First-principles data

Ta$_6$O$_{13}$(TeO$_3$)$_2$ (space group P6$_3$/m) by r2SCAN+rVV10 → layer ionisation energy 5.73 eV, layer electron affinity 2.10 eV, layer thickness between outermost nuclei 9.51 Å, layer strain when freed 0.0 %, layer spacing in the crystal 10.29 Å
PtPS (space group Pbcn) by r2SCAN+rVV10 → layer electron affinity 4.04 eV, layer thickness between outermost nuclei 4.21 Å, layer spacing in the crystal 6.96 Å, shortest contact between layers 3.47 Å
GdCr$_{0.25}$Ti$_{0.75}$O$_3$ (space group Pnma), randomly mixed alloy by r2SCAN+U → mean nearest neighbour distances (Ti–O) 2.05 Å, mean nearest neighbour distances (Cr–O) 2.01 Å
B-tantala (space group C2/c), copper interstitial by DD-RSH-CAM (remark: further charges may be stable) → transition level above valence band (+3/+2) 1.09 eV, transition level below conduction band (+3/+2) 4.62 eV, transition level above valence band (+2/+1) 4.23 eV, transition level below conduction band (+2/+1) 1.48 eV, transition level above valence band (+1/0) 5.68 eV, transition level below conduction band (+1/0) 0.03 eV
quadruple perovskite BiMn$_7$O$_{12}$ (space group Cm), (11-1) slab, outermost layer 2 O, subsurface O and Bi by r2SCAN meta-GGA → work function 4.83 eV
barium hexafluorogermanate (BaGeF$_6$) (space group R-3m), aluminum on the germanium site by r2SCAN with HSE06 band edges (remark: further charges may be stable) → zero phonon line (electron capture at charge 0) 5.68 eV, relaxation energy (electron capture at charge 0) 2.68 eV, mean phonon energy (electron capture at charge 0) 55 meV, lower bound on the Huang Rhys factor (electron capture at charge 0) 48.5, classical barrier to nonradiative capture (electron capture at charge 0) 0.84 eV, emission peak if radiative (electron capture at charge 0) 3.00 eV
Ca$_2$RhZn$_3$ (space group R-3m), (10-11) slab, outermost layer a half-occupied layer of Zn, subsurface Ca by r2SCAN meta-GGA → work function 2.58 eV
EuCu2Sn2 (space group C2/m) by r2SCAN meta-GGA → volume 21.5 Å³/atom
o-hafnia (space group Pca2$_1$), cerium on the hafnium site by HSE06 hybrid DFT → emission width at 300 K (hole capture at charge -1) 0.68 eV
lutetium pyrosilicate (Lu$_2$Si$_2$O$_7$) (space group P2$_1$/c), (010) slab, outermost layer O, subsurface O and Lu, from the bulk band edges by HSE06 hybrid DFT → ionization potential 8.44 eV
V0.233Ni0.767B (space group Cmcm), random alloy by r2SCAN meta-GGA → volume 8.2 Å³/atom
Y$_2$O$_2$IBr (space group P4mm) by HSE06 hybrid DFT → calculated layer band gap 4.55 eV
Zr$_{0.5}$Nb$_{0.5}$B$_2$ (space group P6/mmm), randomly mixed alloy by r2SCAN meta-GGA → mean nearest neighbour distances (Nb–B) 2.49 Å, mean nearest neighbour distances (Zr–B) 2.50 Å
Ba$_{0.905}$Sr$_{0.095}$TiO$_3$ (space group Pm-3m), randomly mixed alloy by r2SCAN meta-GGA (remark: The cell didn't keep the structure that is given, since the atoms of one kind of site moved 0.14 Å together, so its values are those of a distorted form) → mean lengths of the given structures bonds (Sr–O) 2.81 Å, mean lengths of the given structures bonds (Ba–O) 2.84 Å
Sr$_2$RhF$_7$ (space group P2$_1$/c), (10-2) slab, outermost layer F, subsurface 2 F, F and F, from the bulk band edges by HSE06 hybrid DFT → electron affinity 3.54 eV
RuSc$_{0.5}$Si$_{0.5}$ (space group Pm-3m), randomly mixed alloy by r2SCAN meta-GGA → volume 14.2 Å³/atom